- monoclinic As4P7 in C2/c: vdW-DF3-opt2 mass density 3.37 g/cm³, energy relative to competing phases 69 meV per atom
- CaTa2N2 in R-3m, (01-12) surface: r²SCAN work function φ 1.89 eV